ordered CdS$_{0.25}$Se$_{0.25}$Te$_{0.5}$ (space group R3m), under biaxial strain of +0.5% in the (0001) plane
functional: r²SCAN
lowest zone-centre optic mode frequency (negative when imaginary): 24.16 cm⁻¹

GeSiN$_2$O (space group Cm)
functional: PBEsol
lowest zone-centre optic mode frequency (negative when imaginary): 209.5 cm⁻¹
directionally averaged lattice thermal conductivity κ$_L$ at 300 K: 60.83 W/m·K
directionally averaged lattice thermal conductivity at 300 K without isotope scattering: 64.85 W/m·K

K$_2$PbCl$_6$ (space group P$\bar{3}$m1)
functional: r²SCAN
lowest zone-centre optic mode frequency (negative when imaginary): -49.38 cm⁻¹

Nb2Ni (space group I4/mcm), +2.4% biaxial strain in the (100) plane
functional: r²SCAN
lowest zone-centre optic mode frequency (negative when imaginary): 104.3 cm⁻¹

C$_2$H$_3$AgClN (space group P2$_1$/m), P = 4.5 GPa
functional: rVV10
lowest zone-centre optic mode frequency (negative when imaginary): 37.35 cm⁻¹

thortveitite-type In2Ge2O7 (space group C2/m), +3.6% shear strain between [100] and [010]
functional: HSE06
lowest zone-centre optic mode frequency (negative when imaginary): 42.47 cm⁻¹

SnBi$_4$O$_7$ (space group P$\bar{3}$m1)
functional: r2SCAN+rVV10
lowest zone-centre optic mode frequency (negative when imaginary): -172.8 cm⁻¹

TaMoRu3Rh3 (space group P-6m2)
functional: PBEsol
lowest zone-centre optic mode frequency (negative when imaginary): 111.6 cm⁻¹
phonon contribution to the basal-plane electrical resistivity at 300 K: 19.90 μΩ cm
e-ph resistivity at 300 K (I ∥ c): 22.98 μΩ cm
λ: 0.433
electronic mean free path at T = 300 K: 6.056 nm

Hf$_2$W (space group I4/mmm)
functional: r²SCAN
lowest zone-centre optic mode frequency (negative when imaginary): 101.2 cm⁻¹

ordered Hf$_{1.5}$Ti$_{0.5}$CN (space group P4/mmm)
functional: PBEsol
lowest zone-centre optic mode frequency (negative when imaginary): 108.7 cm⁻¹
phonon contribution to the basal-plane electrical resistivity at 300 K: 15.25 μΩ cm
e-ph resistivity at 300 K (I ∥ c): 20.39 μΩ cm
λ: 0.470
electronic mean free path at T = 300 K: 7.541 nm

Sn3SiGe4 (space group Cm), at 1.5 GPa
functional: r²SCAN
lowest zone-centre optic mode frequency (negative when imaginary): 35.23 cm⁻¹

Li$_2$BeSnSe$_4$ (space group I$\bar{4}$)
functional: PBEsol
lowest zone-centre optic mode frequency (negative when imaginary): 68.22 cm⁻¹
mean high-frequency relative permittivity: 6.350
directionally averaged long-wavelength refractive index: 2.520
signed birefringence (n$_ε$ − n$_ω$): 0.123

ordered Cs$_{0.5}$Rb$_{0.5}$F (space group P4/mmm)
functional: PET-MAD-S 1.6+D3(BJ) (machine-learned potential)
lowest zone-centre optic mode frequency (negative when imaginary): 24.39 cm⁻¹

SrMgAu$_2$Si$_2$ (space group P$\bar{3}$m1)
functional: PBEsol
lowest zone-centre optic mode frequency (negative when imaginary): 60.13 cm⁻¹
phonon contribution to the basal-plane electrical resistivity at 300 K: 24.71 μΩ cm
e-ph resistivity at 300 K (I ∥ c): 59.29 μΩ cm
λ: 0.716
electronic mean free path at T = 300 K: 6.856 nm

ordered InP$_{0.5}$Sb$_{0.5}$ (space group C2/m)
functional: r²SCAN
lowest zone-centre optic mode frequency (negative when imaginary): 76.66 cm⁻¹

Ga$_4$NP$_2$Sb (space group P3m1), uniaxially strained by +2% along [1$\bar{1}$00]
functional: PBEsol
lowest zone-centre optic mode frequency (negative when imaginary): 41.86 cm⁻¹

ordered In$_{0.6}$Al$_{0.4}$P$_{0.6}$As$_{0.4}$ (space group Imm2), under biaxial strain of -1% in the (001) plane
functional: GFN1-xTB (tight binding)
lowest zone-centre optic mode frequency (negative when imaginary): 22.29 cm⁻¹

MgGeP2 (space group P-4m2)
functional: r²SCAN
lowest zone-centre optic mode frequency (negative when imaginary): 107.9 cm⁻¹
directionally averaged lattice thermal conductivity κ$_L$ at 300 K: 30.98 W/m·K
basal-plane (⊥ c) lattice thermal conductivity at T = 300 K: 34.98 W/m·K
lattice thermal conductivity in the c direction at 300 K: 22.99 W/m·K
directionally averaged lattice thermal conductivity at 300 K without isotope scattering: 33.14 W/m·K

monoclinic V$_6$C$_5$ (space group C2/m)
functional: PET-OMAD-S (machine-learned potential)
lowest zone-centre optic mode frequency (negative when imaginary): 257.9 cm⁻¹

MgPbSn$_2$Te$_4$ (space group P2/m), ε$_{biax}$ = +4.5% in the (001) plane, all other strains zero
functional: PET-MAD-S 1.6 (machine-learned potential)
lowest zone-centre optic mode frequency (negative when imaginary): -55.51 cm⁻¹

ZrCuSiAs-type LaZnAsO (space group P4/nmm)
functional: r²SCAN
lowest zone-centre optic mode frequency (negative when imaginary): 59.85 cm⁻¹

ordered Mg$_{0.5}$Hg$_{0.5}$S$_{0.25}$Se$_{0.75}$ (space group P3m1)
functional: LDA+SOC
lowest zone-centre optic mode frequency (negative when imaginary): 21.10 cm⁻¹

ordered In$_{0.2}$Ga$_{0.8}$P$_{0.2}$As$_{0.8}$ (space group R3m), P = 2 GPa
functional: PET-OMat-S+D3(BJ) (machine-learned potential)
lowest zone-centre optic mode frequency (negative when imaginary): 30.03 cm⁻¹

ordered Hf$_{0.5}$Ti$_{1.5}$N (space group Amm2)
functional: r²SCAN
lowest zone-centre optic mode frequency (negative when imaginary): 64.73 cm⁻¹

MnInNO (space group Pmc2$_1$)
functional: r²SCAN
remark: not the ground state
lowest zone-centre optic mode frequency (negative when imaginary): 69.54 cm⁻¹

NbAl$_2$Mn$_3$ (space group P4/mmm), same cell size and shape as HfAl$_2$Mn$_3$
functional: PBEsol
remark: doubtful: it relaxed to a cell whose proportions differ from the given one's by over 8%
lowest zone-centre optic mode frequency (negative when imaginary): 130.9 cm⁻¹

InGa$_2$Al$_3$As$_6$ (space group P3m1), under biaxial strain of +1.5% in the (0001) plane
functional: PBEsol
lowest zone-centre optic mode frequency (negative when imaginary): 33.62 cm⁻¹

stannite Cu$_2$CdGeTe$_4$, uniaxially strained by -1.6% along [001]
functional: PET-OMat-S+D3(BJ) (machine-learned potential)
lowest zone-centre optic mode frequency (negative when imaginary): 30.10 cm⁻¹

Zn$_2$GeO$_4$ (space group Imma)
functional: r²SCAN
lowest zone-centre optic mode frequency (negative when imaginary): 93.70 cm⁻¹
mean high-frequency relative permittivity: 4.082
directionally averaged long-wavelength refractive index: 2.021
observed: Zn2GeO4 (hexagonal, R-3): refractive index 1.769 (at 589 nm, in the basal plane)

Ag$_3$P$_{11}$ (space group Cm)
functional: PBEsol
lowest zone-centre optic mode frequency (negative when imaginary): 55.57 cm⁻¹

Ti$_5$Ir$_3$ (space group P4/mmm)
functional: PBEsol
lowest zone-centre optic mode frequency (negative when imaginary): 75.65 cm⁻¹
phonon contribution to the basal-plane electrical resistivity at 300 K: 38.24 μΩ cm
e-ph resistivity at 300 K (I ∥ c): 118.4 μΩ cm
λ: 0.639
electronic mean free path at T = 300 K: 4.891 nm

Lu$_5$YO$_9$ (space group P31m)
functional: PBEsol
lowest zone-centre optic mode frequency (negative when imaginary): 76.13 cm⁻¹
mean high-frequency relative permittivity: 4.609
directionally averaged lattice thermal conductivity κ$_L$ at 300 K: 3.103 W/m·K
basal-plane (⊥ c) lattice thermal conductivity at T = 300 K: 3.296 W/m·K
lattice thermal conductivity in the c direction at 300 K: 2.718 W/m·K
directionally averaged lattice thermal conductivity at 300 K without isotope scattering: 3.105 W/m·K